| crystal | symmetry | system | theory | remark | result |
|---|---|---|---|---|---|
| BaAl3Si | I4mm | - | MS2 | - | density of states within about 0.4 eV of the Fermi level 0.334 states/eV per atom |
| Co2InB2 | Cmmm | - | PBEsol+SOC | - | density of states within about 0.4 eV of the Fermi level 0.521 states/eV per atom |
| Zr6Ga2FeN3 | C2/m | - | DFT (PBEsol) | - | density of states within about 0.4 eV of the Fermi level 0.494 states/eV per atom; spin polarisation near the Fermi level -1.75 %; shear modulus (Hill average) 74.06 GPa; Young's modulus (Hill average) 190.8 GPa; largest spin moment on one atom 2.366 μB; Poisson's ratio (Hill average) 0.288 |
| Ta2NbPt3Al6 | Cmmm | - | HSE06 hybrid DFT | - | density of states within about 0.4 eV of the Fermi level 0.358 states/eV per atom; highest zone-centre vibration of the computed cell 346.3 cm⁻¹ |
| SrPd2Sn2 | P-1 | - | HSE06 hybrid DFT | - | density of states within about 0.4 eV of the Fermi level 0.331 states/eV per atom |
| Mo3Mn3Ir3SiGe2 | Imm2 | - | r2SCAN meta-GGA | doubtful | density of states within about 0.4 eV of the Fermi level 0.318 states/eV per atom; spin polarisation near the Fermi level 63.57 %; highest zone-centre vibration of the computed cell 294.5 cm⁻¹; largest spin moment on one atom 3.220 μB; energy of mixing from MoMnIrSi and MoMnIrGe in the F-43m structure 0.463 meV/atom |
| CuBiTiS4 | Imma | on the lattice of CuBiHfS4 | DFT (PBEsol) | - | density of states within about 0.4 eV of the Fermi level 0.189 states/eV per atom |
| Ta6NiPt | Pm-3 | - | HSE06 hybrid DFT | doubtful: the average over energy may be far from the value at the Fermi level itself, and can even change the other way | density of states within about 0.4 eV of the Fermi level 0.738 states/eV per atom |
| Ti6Al3C2N | Cm | (010) plane strained biaxially by +2.4% | r2SCAN meta-GGA | - | density of states within about 0.4 eV of the Fermi level 0.445 states/eV per atom; energy relative to the unstrained cell 16.09 meV/atom; mean in-plane stress, positive in tension 7.545 GPa |
| Ir3WO8 | Immm | - | PBEsol+SOC | - | density of states within about 0.4 eV of the Fermi level 0.439 states/eV per atom; largest spin moment on one atom 0.001 μB |
| Sc3ZnAl2 | P4/mmm | - | WC | - | density of states within about 0.4 eV of the Fermi level 0.596 states/eV per atom |
| Ni3Pd | Fmmm | - | optPBE-vdW | - | density of states within about 0.4 eV of the Fermi level 1.553 states/eV per atom; spin polarisation near the Fermi level -64.85 %; largest spin moment on one atom 0.706 μB |
| YPt3P | P4mm | - | TM | - | density of states within about 0.4 eV of the Fermi level 0.480 states/eV per atom |
| W6AlGa2C3 | Cm | - | HSEsol | - | density of states within about 0.4 eV of the Fermi level 0.469 states/eV per atom; energy of mixing from W2GaC and W2AlC in the R3m structure 5.689 meV/atom |
| Ir4Cu | I4/m | - | WC | - | density of states within about 0.4 eV of the Fermi level 0.939 states/eV per atom |
| Rh10SnPb | C2/m | uniaxially strained by -1% along [100] | DFT (PBEsol) | - | density of states within about 0.4 eV of the Fermi level 1.223 states/eV per atom; energy relative to the unstrained cell 0.944 meV/atom; uniaxial stress, positive in tension -2.175 GPa |
| orthorhombic PtSi | Pnma | - | HSE06 hybrid DFT | - | density of states within about 0.4 eV of the Fermi level 0.203 states/eV per atom |
| Ag3Tl3TeSe5 | Cm | - | DFT (PBEsol) | - | density of states within about 0.4 eV of the Fermi level 0.556 states/eV per atom; shear modulus (Hill average) 21.40 GPa; Young's modulus (Hill average) 57.65 GPa; highest zone-centre vibration of the computed cell 157.2 cm⁻¹; energy of mixing from AgTlSe2 and AgTlTe2 in the R-3m structure 3.358 meV/atom; Poisson's ratio (Hill average) 0.347 |
| Pt4S2Se5Te | P3m1 | - | sX-LDA | - | density of states within about 0.4 eV of the Fermi level 0.232 states/eV per atom |
| Ta5NbRu2 | I4/mmm | - | DFT (PBEsol) | - | density of states within about 0.4 eV of the Fermi level 0.581 states/eV per atom; shear modulus (Hill average) 96.91 GPa; Young's modulus (Hill average) 256.2 GPa; highest zone-centre vibration of the computed cell 239.4 cm⁻¹; energy of mixing from Ta3Ru and Nb3Ru in the P4/mmm structure -8.782 meV/atom; Poisson's ratio (Hill average) 0.322 |
| Sc6Ir3Cu2Ag | Immm | - | r2SCAN-L | - | density of states within about 0.4 eV of the Fermi level 0.609 states/eV per atom |
| PtAu4 | I4/m | - | MS-B86bl | doubtful | density of states within about 0.4 eV of the Fermi level 0.381 states/eV per atom |
| TiPd3Si8 | Pm-3m | - | MS-B86bl | - | density of states within about 0.4 eV of the Fermi level 0.361 states/eV per atom |
| ZrIr2Co | C2/m | - | r2SCAN meta-GGA | doubtful: the cells may be in different spin or electronic states, so their differences needn't come from the stated change | density of states within about 0.4 eV of the Fermi level 0.875 states/eV per atom |